DFT results

Calculations on a Zn vacancy with added H near the interface of amorphous Al2O3 on amorphous InGaZn4O7 (2.4 Å into the amorphous InGaZn4O7 from interface 1) with TASK (remark: one site in one model; one charge is only metastable; the glass itself may hold the carrier; the same calculation in HSE06 missed its lab check) yield a Fermi level above the amorphous InGaZn4O7 VBM at which charge states +1 and 0 have equal formation energy of -0.08 eV, a Fermi level above the amorphous InGaZn4O7 VBM at which charge states +1 and -1 have equal formation energy of -0.05 eV and a Fermi level above the amorphous InGaZn4O7 VBM at which charge states 0 and -1 have equal formation energy of -0.03 eV.